formula	space group	system	theory	remark	result
a 3-atom Rh cluster on bare RuAl(110)	-	lowest flat-lying form	GGA-PBEsol	-	min. d(Rh–Rh), intracluster 2.59 angstrom; nearest-neighbor distance to a surface Al atom 2.40 angstrom; total Bader charge of the cluster -2.13 e; net spin magnetisation of the cluster by Hirshfeld partitioning 0.0 μ_B; E_adh (vs. isolated cluster at its as-adsorbed geometry, positive if bound) 12.97 eV
Al2Ti	No. 65	V_Ti defect, cell chosen so that a < b	GGA-PBEsol	the same calculation in r2SCAN missed its lab check on diffusion in compounds; a lower path may exist	migration barrier along c 3.14 eV; activation energy for diffusion along c (formation + migration), stoichiometric crystal at 300 °C 4.56 eV; diffusion barrier along [001] with the lowest metastable state along the pathway as the energy zero 2.20 eV
In2O3 in the amorphous state	-	O atom (neighbours In at 2.04 Å (which has 3 O), In at 2.10 Å (5 O), In at 2.27 Å (5 O); 3.08 Å from the defect) at an O vacancy (charge +1; the missing O was bonded to 4 In; nearest metals In at 1.9 Å, In at 2.2 Å, In at 2.2 Å, In at 2.7 Å and In at 4.0 Å)	r²SCAN	a learned potential made the glass; it may ionize in a larger cell; this form is never the stable one in HSE06	site-projected s spin magnetisation (PAW sphere) 0.004 electrons; p-electron spin moment of the atom within its PAW sphere 0.050 electrons
GaF3 adsorbed on α-cristobalite SiO2(101) with 4.9 single silanols per nm²	-	coverage 0.61 per nm², intact	r²SCAN+rVV10	-	min. d(Ga–O), adsorbate Ga to surface O 1.97 angstrom; smallest H-acceptor separation among surface-donated O-H···F hydrogen bonds 1.73 angstrom; largest Δr(Ga–F) upon adsorption 0.048 angstrom
clean Mo(110)	-	ordered monolayer of the thiol C11H22S (R-SH → RS* + ½ H2, R = undec-10-enyl)	rev-vdW-DF2	this kind of calculation missed its lab check	coverage Γ of lowest E per molecule (tested at 3.58, 4.09 and 4.77) 3.58 molecules/nm²
clean (100) surface of TiN	-	reaction Ru(tmm)(CO)3 → Ru(tmm)(CO)2* + CO* (Ru(tmm)(CO)3 = tricarbonyl(trimethylenemethane)ruthenium) at a full inhibitor layer of pyridine (bound by pyridine → C5H4N* + ½ H2; 4.5 per nm²), less one molecule per cell,, at a gas pressure of 10 Pa, in a 1.78 nm² simulation cell	transition-state theory on optB88-vdW//r²SCAN+rVV10	not checked against measurements; the product can fall back, so it assumes a further step that takes 1 s; with estimated vibrations	log10(net TOF / s⁻¹) at 150 °C, without competing reactions -16.8; log10(net TOF / s⁻¹) at 250 °C, without competing reactions -15.2; log10(net TOF / s⁻¹) at 350 °C, without competing reactions -14.9
Ag	No. 225	exchange of a solute In atom with a neighboring Ag vacancy, d = 2.9 Å, Δ(x, y, z) = (0, 0.5, 0.5) in fractional coordinates	PBEsol + a wind-force scattering model	the same calculation in r2SCAN missed its lab check	electron-wind parameter K = ρZ_wind for I ∥ jump vector, counted negative when the wind drives the atom along the electron flow -218 micro-ohm cm
Ru	No. 194	free-standing (10-10) slab, 1.88 nm thick,, 16 atomic planes, top and bottom Ru-terminated and truncated 0.78 Å above the next plane, [0001] transport at 300 K	PBEsol on rescaled r²SCAN geometries	not checked against measurements; functionals differ widely on its moments	width-normalized ballistic conductance at ΔE_F = -0.2 eV 28.4 G₀/nm; width-normalized ballistic conductance at ΔE_F = -0.1 eV 27.8 G₀/nm; width-normalized ballistic conductance at ΔE_F = +0.1 eV 26.4 G₀/nm; width-normalized ballistic conductance at ΔE_F = +0.2 eV 27.2 G₀/nm
Al	No. 225	Cd_Al defect	r²SCAN	the same calculation in PBEsol missed its lab check	one third of the trace of the isotropic elastic dipole tensor, Tr(P)/3 (positive if the defect expands the lattice) 4.0 eV
beta-Si3N4	No. 176	O_N-V_N associate, charge +1, spin 1/2, on the N site with 3 Si at a mean 1.73 Å and the N site with 3 Si at a mean 1.74 Å, about Cs symmetry, nucleus: N with 3 Si at 1.71 to 1.75 Å, 3.6 Å from the atom with the most spin, mean of 2 alike	HSE	this charge is never the stable one	atomic p spin population ρ_p (PAW sphere) 0.014 electrons
gas-phase dissociative ionization e⁻ + Si(NMe2)3(OEt) → Si(NMe2)3⁺ + OEt + 2 e⁻	-	-	ωB97M-V//ωB97X-D3(BJ)	not checked against measurements; a structure keeps a stray imaginary mode	reaction threshold energy from thermochemistry at 0 K 10.00 eV
a-InGaZnO4 (cooling rate 3 K/ps)	-	O atom (bonded to 2 In and 2 Zn at 1.94 to 2.27 Å), defect-free, melt-quenched sample 5	HSE06 on r²SCAN geometries	such values missed their lab check; a learned potential made the glass	C_Q(¹⁷O) 2.58 MHz
P21/c-phase HfO2 with 12.5% of cation sites Gd, 6.25% of cation sites Ti and 3.12% of O sites vacant to compensate charge	-	zero pressure, one Hf26Gd4Ti2O62 SQS	DFT-LDA	-	mean static k value at fixed strain 18.2; minimum principal static dielectric constant (clamped, constant strain) 15.0; intermediate principal value of the clamped static dielectric tensor 19.0; largest principal static relative permittivity ε^S 20.8
Si(110) surface with all other surface sites capped by H	-	reaction Sb(CH3)3(g) → Sb(CH3)2* + CH3* (dissociative adsorption) at two bonded surface atoms (bare Si and bare Si), slab model with a 1.25 nm² lateral cell	transition-state theory on HSE06-D3(BJ)//r²SCAN+rVV10	r2SCAN+rVV10 missed its lab check on barriers	log10 k_ads→TS (k in s⁻¹) at 400 °C 1.6; log10 k_ads→TS (k in s⁻¹) at 600 °C 4.7; log10 k_ads→TS (k in s⁻¹) at 800 °C 6.6; log10 k_ads→TS (k in s⁻¹) at 1000 °C 8.0
amorphous InGaZnO_x (In/Ga/Zn molar ratio 2/2/1)	-	random O atom, undefected	LAK with a full core hole on r²SCAN geometries	such values missed their lab check; a learned potential made the glass	⟨E_onset⟩ of the O K edge (mean of 32 sites, σ_abs = 0.25 Mb, broadening 1 eV, aligned to exp. ZnO peak) 531.81 eV; minimum O K-edge absorption onset over 32 sites (cross-section threshold 0.25 Mb, 1 eV broadening, calibrated to the measured ZnO peak) 530.79 eV; highest site-resolved O K-edge NEXAFS onset (32 sites, threshold of 0.25 Mb, spectra broadened by 1 eV and calibrated to the experimental peak of ZnO) 533.32 eV; 1σ(E_onset) for O K-edge absorption over 32 sites 0.52 eV; onset energy of oxygen K-shell absorption (0.25 Mb crossing, 1 eV spectral broadening, calibrated with the measured ZnO peak, average of the 7 atoms with bonds to 2 In and 1 Ga) 531.74 eV; onset energy of oxygen K-shell absorption (0.25 Mb crossing, 1 eV spectral broadening, calibrated with the measured ZnO peak, average of the 3 atoms with bonds to 3 In and 1 Zn) 531.77 eV
the reaction 1/2 [RhCl(PF3)2]2(g) → Rh(s) + 2 PF3(g) + 1/2 Cl2(g)	-	-	RPBE//rev-vdW-DF2	this method missed its lab check, putting depositions too far uphill	reaction energy (electronic) 1.81 eV; thermodynamic driving force as ΔG of reaction at 200 °C, each gas at 1 bar 0.16 eV; thermodynamic driving force as ΔG of reaction at 300 °C, each gas at 1 bar -0.15 eV; thermodynamic driving force as ΔG of reaction at 400 °C, each gas at 1 bar -0.46 eV